Computed values

r2SCAN+U gives MgV2O2F6 [P1, no. 1] a shear modulus of 26 GPa and a Young's modulus of 64 GPa.
r2SCAN predicts that YbAs [Fm-3m] has a magnetic moment of 0.0 μB per atom.
the RPA on the bulk modulus (on r2SCAN's orbitals) gives Hf4C3N [R-3m] a bulk modulus by the RPA of 259 GPa.
r2SCAN+Gutzwiller gives SrPd2Ge2 [I4/mmm, no. 139] a mass enhancement by the Gutzwiller approximation of 1.00 and a root-mean-square local moment along one axis by the Gutzwiller approximation, on the most magnetic site of 0.619 μB.
r2SCAN gives TiFeAs [Pnma, no. 62] a density of 7.00 g/cm³, an energy above competing phases of 38 meV/atom, a cohesive energy of 4.74 eV/atom and a states at Fermi level of 0.50 per eV per atom.
r2SCAN+rVV10 gives Sn3Se4 [C2/m] a volume of 27 Å³ per atom.
r2SCAN gives the (100) surface of alpha-GaO(OH) [Pnma] a surface energy of 0.6 J/m².
r2SCAN+rVV10 gives Cd2SnSiAs4 [I-4] a formation energy of -0.2 eV per atom.
r2SCAN+rVV10 gives Ag2HgGeSe4 [P1, no. 1] a volume of 25 Å³ per atom.
the RPA on formation and cohesion (on r2SCAN's orbitals) gives Zr3S [Cmcm, no. 63] a cohesive energy by the RPA of 6.03 eV per atom.
r2SCAN predicts that a (20-1)-oriented surface of Ga2Se5 [C2, no. 5] has a surface energy of 0.0 J/m².
r2SCAN gives Li7Ti5O12 [C2/m] a calculated band gap of 0.0 eV.